compound	symmetry	case	theory	remark	result
rhombohedral PtAu(10-10) surface	R-3m	4.9 Å slab	DFT (PBE)	-	density of electronic states g(E) within roughly 0.2 eV on either side of the Fermi level 1.002 states/eV per atom
Hf2Zr3VN6	C2	-	SevenNet-0 (machine-learned potential)	-	atomic volume 11.7 Å³/atom
andalusite (Al2SiO5)	-	neutral O interstitial, relative to the pure elements, supercell of 32 atoms	revTPSS	doubtful: it includes the strain energy of another functional's geometry	formation energy 1.98 eV
tetragonal ordered Mg0.75Zn0.25O(110) surface	P4/mmm	8.5 Å slab	DFT (PBEsol)	-	ionization potential 4.83 eV
monoclinic ordered Al0.2Ga0.8As0.2Sb0.8	Cm	-	DFT (PBEsol)	-	calculated E_gap 0.20 eV
monoclinic CaV2O6	C2/m	neutral Ca interstitial, supercell of 27 atoms	PW91	-	calculated widest DOS gap near the Fermi level EF 2.555 eV; calculated energy gap between occupied and unoccupied states 0.000 eV
L12 PdNi3	Pm-3m	(111) surface, 4.2 Å film	MEAM (force field)	-	γ_surf 1.51 J/m2
VGe2As	R3m	-	DFT (LDA)	-	atomic volume 17.3 Å³/atom